Calculated properties

We ran r2SCAN on HfO2: polar orthorhombic HfO2 with 1 N and 3 H added, and 1 O removed, in charge state −1, structure dd8f58 and found that its energy difference ΔE with respect to the starting configuration is -0.32 eV.

We ran r2SCAN+rVV10 on H6Mg2Ru (#225) and found that its calculated energy band gap is 3.49 eV.

We ran r2SCAN+D4 on I2Mo3S6 (#189) and found that its density ρ is 3.91 g/cm3 and its decomposition energy (negative if stable) is 43 meV/atom.

When AuInPPt4 (112) (#123) is calculated with r2SCAN, the work function φ is 5.02 eV.

We ran HSE06 on ilmenite magnesium titanate and found that its calculated energy band gap is 5.31 eV. Experiment gives it a band gap of 3.7 eV (298 K).

When Al5Ge2TbTh2 (#65) (ISPIN = 1) is calculated with r2SCAN, the density ρ is 6.97 g/cm3 and the DOS at the Fermi level is 0.404 per eV per atom.

We ran r2SCAN on AsNb8Se (#11) and found that its net magnetic moment μ is 0.00 Bohr magnetons per atom.

When the (10-1) surface of LiBaPdGe (P21/m) is calculated with PBE, the work function φ is 2.31 eV.

When ZnO, doped with 10^18 cm⁻³ Li, grown at 1300 °C with anion share 1 and 10^0 bar of hydrogen, annealed at 1000 °C is calculated with VASP (PBEsol with hybrid band edges) (remark: hydrogen from H2 or its compound with the anion, whichever gives it the lower chemical potential), the acceptor transition level relative to the VBM is 0.400 eV.

We ran r2SCAN on ordered Na0.5Li0.5BaH3 (#225) and found that its density ρ is 3.71 g/cm3, its decomposition energy (negative if stable) is 12 meV/atom and its E_coh is 2.63 eV per atom.

We ran HSE06 on NaNbTe2 (#194) and found that its calculated energy band gap is 0.87 eV.

We ran r2SCAN+rVV10 on demicheleite-(Cl) (bismuth sulfochloride) and found that its density ρ is 5.95 g/cm3, its decomposition energy (negative if stable) is -36 meV/atom and its E_coh is 3.14 eV per atom. Measurements on it find a density of 6.04 g/cm³ (298 K, X-ray).

When Cl8N3Na9 (#12) is calculated with r2SCAN, the density ρ is 2.12 g/cm3 and the E_coh is 3.39 eV per atom.

We ran PBE on Ca3Au4 (Immm) and found that its net magnetic moment μ is 0.00 Bohr magnetons per atom.

We ran HSE06 on F6Rb2Te (#225) and found that its calculated minimum direct energy gap is 5.43 eV.

When LaMgNi4 (#216) is calculated with r2SCAN+rVV10, the largest atom-resolved magnetic moment is 0.24 μ_B, the magnetization is 0.10 T, the magnitude of the spin polarization at the Fermi level is 59 % and the lowest energy among non-FM spin configurations, referenced to FM is 3 meV per magnetic atom.

When AcGaO3 (02-21) (#167) is calculated with r2SCAN, the surface energy is 1.42 J m⁻².

When RuSTe (#198) is calculated with a learned potential, on slabs that it relaxed and DFT didn't, the mean surface energy γ of the equilibrium morphology (slabs relaxed by ML force field, not by DFT) is 1.50 J m⁻², the Wulff area fraction of the main facet family from slabs relaxed with a machine-learning potential but not with DFT is 52 %, the Wulff shape flatness (MLIP-relaxed slabs, no DFT relaxation) is 1, the Wulff shape elongation (MLIP-relaxed slabs, no DFT relaxation) is 1 and the Wulff particle sphericity Ψ (surface slabs relaxed by a machine-learning force field, not DFT) is 0.94.

When a 1.25 µm AlGa3As3P film with a doping density of 1 × 10^15 cm^-3 is calculated with PBE phonon scattering with HSE06-matched bands in an energy-diffusion equation, the electron drift velocity vd at breakdown is 0.559 10⁷ cm/s.

When protactinium monocarbide (#194) is calculated with r2SCAN+rVV10, the average volume per atom is 18.9 Å³ per atom.

When SrSm4S5F5 (I4/mmm) is calculated with r2SCAN, the density ρ is 5.87 g/cm3 and the decomposition energy (negative if stable) is 12 meV/atom.

When CdI (#12) is calculated with r2SCAN+rVV10, the calculated energy band gap is 2.30 eV.

When AlLi2NO (#160) is calculated with r2SCAN, the average volume per atom is 9.2 Å³ per atom.

When a cubic BN crystal with 10^18.6 beryllium atoms per cubic centimeter, grown at 1700 °C and anion share 1 in a hydrogen ambient of 10^−0.5 bar and subsequently heat-treated at 700 °C is calculated with HSE06 (33% exact exchange in cubic BN) defect energies in mass action (remark: hydrogen from H2 or its compound with the anion, whichever gives it the lower chemical potential; in holes, at the solubility limit), the common logarithm of the doping limit per cubic centimetre is 17.36.

When K2SrBr3Cl (P-4) is calculated with HSE06, the calculated energy band gap is 5.60 eV.

We ran RPBE on the (10-11) surface of UHfN2 (R-3m) and found that its ΔE_H (RPBE) is -0.60 eV.

We ran r2SCAN on Hf2O7PbSr2 (#139) and found that its average volume per atom is 14.8 Å³ per atom.

When L21 AlFe2V (110) is calculated with r2SCAN (remark: on (110), nearest to Fe), the DFT-r2SCAN energy of side-by-side H2 dissociation products is -2.12 eV.

We ran r2SCAN on potassium trichloride (#165) and found that its optical dielectric constant calculated with r2SCAN is 3.26.

We ran r2SCAN on F6KLaPb (#44) and found that its average volume per atom is 17.3 Å³ per atom.

When AtBa2CuO2 (#59) is calculated with r2SCAN+rVV10, the calculated energy band gap is 2.16 eV.

When Ba2LuIn3O8 (Pmc21) is calculated with HSE06, the calculated minimum direct energy gap is 3.77 eV.